DFT results

At the GGA-PBEsol level, a B dopant on a Si site in cubic CoSi (space group P213) (remark: not checked against measurements) shows a relative formation energy of B (most stable site = 0) under extreme Co-rich conditions, at which a native defect forms at no energy cost of 0.00 eV, a relative formation energy of B (most stable site = 0) under extreme Si-rich conditions, at which a native defect forms at no energy cost of 0.00 eV and a formation energy relative to the most stable B site, at the midpoint of the chemical potential range of 0.00 eV.
At the r²SCAN level, a B dopant on a Co site in cubic CoSi2 (space group Fm-3m) (remark: not checked against measurements) shows a relative formation energy of B (most stable site = 0) under extreme Co-rich conditions, at which a native defect forms at no energy cost of 0.00 eV, a relative formation energy of B (most stable site = 0) under extreme Si-rich conditions, at which a native defect forms at no energy cost of 0.00 eV and a formation energy relative to the most stable B site, at the midpoint of the chemical potential range of 0.00 eV.
At the r²SCAN level, B on Si's site in WSi2 (space group I4/mmm) (remark: not checked against measurements) shows a relative formation energy of B (most stable site = 0) under extreme W-rich conditions, at which a native defect forms at no energy cost of 0.00 eV, a relative formation energy of B (most stable site = 0) under extreme Si-rich conditions, at which a native defect forms at no energy cost of 0.18 eV and a formation energy relative to the most stable B site, at the midpoint of the chemical potential range of 0.00 eV.
According to GGA-PBEsol, interstitial B in NbSi2 (space group P6222) (remark: not checked against measurements) has a relative formation energy of B (most stable site = 0) under extreme Nb-rich conditions, at which a native defect forms at no energy cost of 0.60 eV, a relative formation energy of B (most stable site = 0) under extreme Si-rich conditions, at which a native defect forms at no energy cost of 0.00 eV and a formation energy relative to the most stable B site, at the midpoint of the chemical potential range of 0.00 eV.
At the GGA-PBEsol level, interstitial B in TaSi2 (space group P6222) (remark: not checked against measurements) shows a relative formation energy of B (most stable site = 0) under extreme Ta-rich conditions, at which a native defect forms at no energy cost of 1.34 eV, a relative formation energy of B (most stable site = 0) under extreme Si-rich conditions, at which a native defect forms at no energy cost of 0.00 eV and a formation energy relative to the most stable B site, at the midpoint of the chemical potential range of 0.30 eV.